First-principles data

formula & system & functional & remark & result \\
\hline
MgZnO2 (Pmc21) with Zr on 12.5% of the Mg sites (2.6×10²¹ cm⁻³) & ordered alloy, periodic array of neutral dopants, at the undoped r2SCAN lattice, site symmetry m & r2SCAN meta-GGA & not checked against measurements; the host is distorted throughout the cell; another form is close in energy, and other methods may prefer it & lattice strain along a if the cell were freed 0.012 %; lattice strain along b if the cell were freed 1.893 %; lattice strain along c if the cell were freed 1.260 %; linear lattice strain per dopant density 3.99 Å³; calculated change in the band gap from the dopants' lattice strain alone -0.127 eV \\
β-Ga2O3 (C2/m) with As on 1.67% of the Ga sites (6.3×10²⁰ cm⁻³) & periodic array of neutral dopants, site beside 6 O, at the undoped r2SCAN lattice, site symmetry m & r2SCAN meta-GGA & not checked against measurements; another form is close in energy, and other methods may prefer it & lattice strain along a if the cell were freed 0.293 %; lattice strain along b if the cell were freed 0.157 %; lattice strain normal to a and b if the cell were freed 0.106 %; linear lattice strain per dopant density 2.92 Å³; calculated change in the band gap from the dopants' lattice strain alone -0.043 eV \\